formula; case; functional; remark; result
CH3N(CH3)CH2CH2NCH3(a) → CH3N(CH3)CH2CH2NCH2(a) + H(a) on NiSi(111)-Ni/Si; -; rev-vdW-DF2; this method missed its lab check; barrier height from the adsorbed reactant to the transition state 0.83 eV
gas-phase abstraction Ir(EtCp)(chd) + OH → Ir(cyclo[C(CH2CH2)CHCHCHCH])(chd) + H2O; chd: 1,3-cyclohexadiene; PW6B95-D3(BJ)//ωB97X-D3(BJ); the same calculation in ωB97M-V missed its lab check on transition metals' reaction enthalpies; enthalpy change of the reaction at 298 K -66.3 kJ mol⁻¹
rhombohedral GeTe; Ba-for-Ge substitution (BaGe); r²SCAN+rVV10 with HSE06 band edges; this method missed its lab check; only thermodynamically stable charge state 0.00 e
single Ru atom on suspended single-layer 1T-HfS2 with one V_S in the top face; -; r²SCAN+rVV10; "this method missed its lab check; may not be converged"; "maximum binding energy over all sites, relative to the free atom (positive = bound) 5.50 eV; energy at the penetration transition state, referenced to the free atom -3.50 eV; energy at the most stable site relative to bulk Ru 1.17 eV; transition-state energy of through-layer migration, bulk ruthenium as reference 3.17 eV; ΔE_min (ref. adatom on pristine sheet) -0.97 eV; relative energy of the pass-through transition state (zero: adatom on pristine sheet) 1.03 eV"
the gas-phase reaction SiMe3(NHEt) → SiHMe3 + HN=CHMe; -; CCSD(T)//PBE0-D3(BJ); not checked against measurements; reaction enthalpy ΔH_r at T = 298 K 142.5 kJ mol⁻¹
bare monoclinic HfO2(001); "C atom (in C5H7O2; bonded to 3 H and C; one of 2 alike) of reacted acetylacetone (enol) (split into C5H7O2 (on Hf) and H (on O)), coverage 0.95 per nm²"; HSE06 ΔSCF on r²SCAN+rVV10 geometries; "not checked against measurements; the surface is metastable, as it has a lower form; other products may be lower"; C 1s BE shift from Hacac vapor (reference atom: C bonded to 3 H and C, heavy-neighbor distance 1.50 Å) 0.07 eV
rs-Al0.67Sc0.33N doped with 4.17 cation% Ca and 4.17 anion% O; stress-free, one quasi-random Al30Sc16Ca2N46O2 cell; LDA; the same calculation in r2SCAN+rVV10 missed its lab check; energy referenced to the wurtzite polymorph 36.8 meV per formula unit
intermediate complex in the gas-phase insertion reaction of HfF4 with SiCl2 forming Hf(SiCl2F)F3; singlet, with both the old and the new bonds; r²SCAN-D4//ωB97X-D3(BJ); not checked against measurements; enthalpy minus the summed enthalpies of the isolated reactants, all at 298 K -98.8 kJ mol⁻¹
Ge(111), with one Cl on each top Ge atom; etch step H(g) → H (on its neighbour Ge), with none of the surface's bonds parted (the first reaction of H• near the Ge-Ge back bond of (*Ge)3GeCl), 1.25 nm² cell; RPBE//r²SCAN+rVV10; not checked against measurements; "adsorption energy of the reactant in the initial state, negative when bound 0.07 eV; reaction energy referenced to the separated reactants -0.16 eV"
an adlayer of Al(CH3) on Al/Ir-terminated IrAl(110); 1.02 nm² cell; rev-vdW-DF2; "the surface itself rearranges; a forced packing, past saturation"; φ (coverage 10.8 nm⁻²) 3.51 eV
the first transition state in the aqueous cleavage of the Si-Si bond of Si(SiH3)2(OH)-SiH3 (a cluster model of silicon) by two HF; "3 further explicit waters, etchant at 1 mol/L, its parts already together, associative path; at this point: Si-F forms and 3 H transfers"; B3LYP-D4/C-PCM; -; "Si(central)–Si(leaving) bond length 2.408 angstrom; imaginary-mode frequency ν_i (magnitude) 135 cm⁻¹; d(Si–F) of the forming bond 2.065 angstrom; angle θ between the incipient bond and the bond to the leaving group (LG) 179 °"
the gas-phase ion-pair formation e⁻ + GeH2(NH3) → GeH(NH3)⁺ + H⁻ + e⁻; -; ωB97M-V//ωB97X-D3(BJ); not checked against measurements; minimum energy thermochemically required for the reaction at 0 K 8.49 eV